DFT results

At the HSE06 level, AsHg7Te7Zn [No. 8] (middle pair) shows a calculated electronic gap between occupied and empty levels of 0.000 eV.